crystal	space group	case	method	result
RuCo2Si6	No. 164	under biaxial strain of -1% in the (11-20) plane	LDA	density of states within about 0.2 eV of the Fermi level 0.341 states/eV per atom; mean in-plane stress, positive in tension -2.899 GPa
Sn7Si5	No. 156	uniaxial [11-20] strain of -1.2%	GGA-PBEsol	volume 27.8 Å³/atom